First-principles data

Experimentally, MnN (θ, tetragonally distorted rocksalt, I4/mmm) has an ordered moment of 3.3 μB (for Mn, 298 K, neutron powder diffraction). r2SCAN predicts that cubic MnN (F-43m) has a largest atomic moment of 2.84 μB, a magnetisation of 0.00 T, a size of the spin polarisation at Fermi level of 0.0 % and a lead of parallel spins over the best other order of -151.4 meV per magnetic atom.
r²SCAN+U gives BaThTi2O6 (P-1) a largest atomic moment of 0.67 μB, a magnetisation of 0.00 T and a lead of parallel spins over the best other order of -1.5 meV per magnetic atom.
r2SCAN gives CdPd2F6 (P21212) a largest atomic moment of 1.35 μB, a magnetisation of 0.00 T and a lead of parallel spins over the best other order of -116 meV per magnetic atom.
r2SCAN gives tetragonal Al2NiCo (P4/mmm) a largest atomic moment of 1.06 μB, a magnetisation of 0.30 T, a size of the spin polarisation at Fermi level of 42 % and a lead of parallel spins over the best other order of 21 meV per magnetic atom.